Simulation summary

## hydroxylated m-HfO2(-111) slab with 2.3 singly coordinated and 2.3 bridge-bonded OH groups per nm² of surface, N atom (bonded to 2 C and Si) of intact adsorbed SiH2(NMe2)2, surface coverage 0.76 nm⁻²
r2SCAN+rVV10 results
remark: a bond of the surface opens
N–C bond length: 1.45 angstrom
N–Si bond length: 1.71 angstrom
height above the topmost non-hydrogen atom of the adsorbate-free surface: 1.7 angstrom